Calculated properties

[PBEsol] NbCr4Ga (F-43m), Si substituting for Ga, 1 in 4: substitution energy = -0.32 eV
[r2SCAN] ordered Sn0.0625Ge0.875Si0.0625 (R3m, #160), neutral interstitial copper atom (Cu_i), 48-atom host supercell, chemical potentials taken from the elemental phases: formation energy = 1.91 eV
[SG4] Sb3Te2 (C2/m): volume = 29.8 Å³/atom
[LDA] Zn2InSiAs4 (Fmm2): density of states within about 0.4 eV of the Fermi level = 0.387 states/eV per atom
[HSE06] Al3Ga3P4As2 (P-4m2, #115), neutral interstitial copper atom (Cu_i), 24-atom host supercell, chemical potentials taken from the elemental phases (remark: doubtful: it includes the strain energy of another functional's geometry): formation energy = 2.09 eV
[PBEsol] TaNb3W3 (Cmcm) (remark: doubtful: it relaxed to a cell whose proportions differ from the given one's by over 8%): density of states within about 0.4 eV of the Fermi level = 0.793 states/eV per atom, energy of mixing from Ta4W3 and Nb4W3 in the I4/mmm structure = 1.533 meV/atom
[HSE06] Au2TlKTe2 (P-3m1, #164), (11-20) slab, d_slab = 7.0 Å (remark: doubtful: it includes the strain energy of another functional's geometry): surface energy = 0.21 J/m2
[r2SCAN] CuY2Mg3 (R-3m, #166), substitutional cobalt on the copper site (CoCu), 1 of 4 replaced: lattice constant a = 5.829 Å, lattice constant c = 14.13 Å, mean distance from the doped site to its 6 nearest neighbours = 2.871 Å, change in volume per atom = -0.590 %
[r2SCAN+D4] LuSeO3F (P21/m, #11), (0 1 0) slab, d_slab = 10.3 Å: calculated smallest direct gap = 4.279 eV
[HISS] Ga3NPSb (C2, #5): density of states within about 0.4 eV of the Fermi level = 0.071 states/eV per atom
[r2SCAN] InCa3O (Pm-3m, #221), substitutional sodium on the calcium site (NaCa), x_Na = 8.33%: density of states within about 0.4 eV of the Fermi level = 0.467 states/eV per atom
[HSE06] WHf3C4 (C2/m, #12): density of states within about 0.4 eV of the Fermi level = 0.158 states/eV per atom